Simulation summary

r²SCAN run on NaCrSe2 (#166) (remark: doubtful: it includes the strain energy of another functional's geometry) finished: formation energy = -1.1 eV/atom
GGA-PBEsol run on ordered In0.5Ga0.5P (#115) finished: formation energy = -0.3 eV/atom
GGA-PBEsol run on SbTe4 (#124) finished: formation energy = 0.0 eV/atom
LDA run on Mg2HgZnS4 (Cm) (remark: doubtful: it includes the strain energy of another functional's geometry) finished: formation energy = -1.0 eV/atom
AM05 run on HfCrN2 (P-3m1) (remark: doubtful: it includes the strain energy of another functional's geometry) finished: formation energy = -0.9 eV/atom
PBE+D3(BJ) run on TiSn4S8Se2 (#156) finished: formation energy = -0.6 eV/atom
GGA-PBE run on NbW5IrPt (#25) finished: formation energy = -0.1 eV/atom
GGA-PBEsol run on Ta3Mg (#223) finished: formation energy = 0.4 eV/atom